First-principles data

formula	symmetry	method	result
RbVBr3	P63/mmc, #194	r²SCAN+U+rVV10	mean Bader charge (Rb) 0.88 e; mean Bader charge (V) 1.32 e; mean Bader charge (Br) -0.73 e
Ti2Pd3	C2/m, #12	DFT (r2SCAN)	electrons per atom (filled shells, Ti 3d) 2.8; band centre from the Fermi level (filled shells, Ti 3d) -2.06 eV; electrons per atom (filled shells, Pd 4d) 9.2; band centre from the Fermi level (filled shells, Pd 4d) -3.66 eV
CsHTe	Amm2, #38	r²SCAN+rVV10	elastic constant (C44) 3.3 GPa; elastic constant (C55) 6.6 GPa; elastic constant (C66) 6.1 GPa
Ba2Au3Zn	Fmmm	DFT (r2SCAN)	volume 28.2 Å³/atom
Mn5W(PO4)6	P1, #1	r²SCAN+U	energy above hull 54 meV/atom; density 3.74 g/cm³
Mg5ZnIn4	P4/mmm, #123	DFT (r2SCAN)	interband ε2 (3 eV) 6.1; interband ε2 (5 eV) 1.2
Ba2Ta5O9	P4/mmm, #123	DFT (r2SCAN)	mean Bader basin volume (Ba) 21.5 Å³; mean Bader basin volume (Ta) 12.0 Å³; mean Bader basin volume (O) 12.1 Å³
MgPdCuIn	F-43m	DFT (r2SCAN)	nearest neighbours (Mg–Cu) 2.76 Å; nearest neighbours (Mg–Pd) 2.76 Å; nearest neighbours (Pd–In) 2.76 Å
ZnMoTeO6	P21212, #18	r²SCAN+rVV10	electrons per atom (filled shells, Zn 3d) 9.9; band centre from the valence band top (filled shells, Zn 3d) -4.05 eV; electrons per atom (filled shells, Mo 4d) 3.4; band centre from the valence band top (filled shells, Mo 4d) -4.12 eV; electrons per atom (filled shells, Te 5s) 1.4; band centre from the valence band top (filled shells, Te 5s) -7.65 eV
SrAu2In6	P4/mmm	DFT (r2SCAN)	plasma frequency 6.27 eV; rms Fermi velocity 9.26 ×10⁵ m/s; resistivity times mean free path 12.9 ×10⁻¹⁶ Ω m²; lowest plasma frequency 4.03 eV; highest plasma frequency 7.13 eV; resistivity times mean free path along best axis 10.3 ×10⁻¹⁶ Ω m²
Ti4GeTe8	R3m, #160	r²SCAN+rVV10	magnetic moment 0.00 μB/atom
CaPb4Te5	I4/mmm	r²SCAN+rVV10	distance to the next valence band 0.01 eV
Mg5CuAg6	Immm	DFT (r2SCAN)	nearest neighbours (Cu–Ag) 2.70 Å; nearest neighbours (Mg–Ag) 2.78 Å
TaFe	Pm-3m, #221	DFT (r2SCAN)	mean Bader charge (Ta) 0.84 e; mean Bader charge (Fe) -0.84 e
AgSeF5	Pnma, #62	r²SCAN+rVV10 shifted to the HSE06 gap	refractive index at 589 nm (along a) 1.67; refractive index at 589 nm (along b) 1.74; refractive index at 589 nm (along c) 1.67
YMoB3	P21/m, #11	DFT (r2SCAN)	bulk modulus 204 GPa
RbTcCl6	R-3m, #166	r²SCAN+rVV10	absorption of a small sphere in water (400 to 700 nm) 12 μm²/μm³; absorption of a small sphere in water (700 to 1350 nm) 3.5 μm²/μm³
LaSc4Cu5	P4/mmm, #123	DFT (r2SCAN)	mean Bader basin volume (La) 23.3 Å³; mean Bader basin volume (Sc) 11.7 Å³; mean Bader basin volume (Cu) 22.3 Å³
C12H8ClN3OS	P-1, #2	r²SCAN+rVV10	mean Bader charge (C) 0.25 e; mean Bader charge (H) 0.16 e; mean Bader charge (O) -1.14 e; mean Bader charge (N) -0.97 e; mean Bader charge (S) 0.01 e; mean Bader charge (Cl) -0.26 e
PmBiO2Br2	P4mm, #99	r²SCAN+rVV10	volume 20.4 Å³/atom
Li4Ag3SrF12	Im-3, #204	DFT (r2SCAN)	volume 11.0 Å³/atom
Bi2SnS4	C2/m, #12	r²SCAN+rVV10	elastic constant (C46) 3.2 GPa
Mn3ClF5	Cmmm, #65	r²SCAN+U	electron effective mass 0.51 m_e
Sc4Cu3In	R-3m, #166	DFT (r2SCAN)	interband ε2 (3 eV) 9.5; interband ε2 (5 eV) 10